Simulation summary

At the PET-OMat-S (machine-learned potential) level, Cd1 Fe1 Ir2 (Fm-3m, cubic) shows an E_form of 0.25 eV per atom.